{"compound": "dilute solid solution of antimony in copper held at 445 °C and −0.8 GPa", "method": "LDA", "remark": "positive pressure is hydrostatic tension", "activation energy for vacancy–solute exchange [eV]": 0.492, "solute relaxation volume [Å³]": 11.0, "pre-exponential frequency factor [THz]": 3.57, "common logarithm of the diffusion constant of the solute in cm²/sec": -13.96}